Calculated properties

| Compound | Symmetry | System | Functional | HSE06 adsorption energy of CO [eV] |
|---|---|---|---|---|
| orthorhombic GaAgP2Se6 | Pbca, no. 61 | (001) facet | the study of adsorption in HSE06 (starting from r2SCAN+rVV10's structures) | -0.01 |
| Mg2ZnP2 | P3m1 | (11-20) surface | the study of adsorption in HSE06 (starting from r2SCAN's structures) | -0.25 |
| tetragonal CrScSr2AsO3 | P4/nmm, no. 129 | (001) facet | the study of adsorption in HSE06 (starting from r2SCAN's structures) | -0.57 |
| tetragonal SnMgCu2Te4 | I-42m, no. 121 | (001) facet | the study of adsorption in HSE06 (starting from r2SCAN's structures) | -0.39 |